* Hf(N(CH₃)₂)3(NH₃)* → Hf(N(CH₃)₂)3* + NH₃* on Hf/N-terminated HfN(100): rev-vdW-DF2 (remark: the barrier may be too low, as DFT didn't follow the whole path) Hf–N distance in the transition state, breaking bond 2.69 Å, ν‡ (magnitude of the imaginary frequency, fixed slab) 160 cm-1, net adsorbate charge at the transition state from Bader analysis -0.63 e, zero-point vibrational energy correction to the forward reaction barrier 0.04 eV
* wz-CdS (P6_3mc) with Cl substituting on 6.25% of the S sites, 1.2×10²¹ cm⁻³, regular array of uncharged dopant atoms, r2SCAN+rVV10-optimized cell of the undoped host, spin-orbit effects omitted: HSE06 on r2SCAN geometries (remark: not checked against measurements) Fermi level position above the CBM (pristine host, same electron density, compensating jellium) 1.424 eV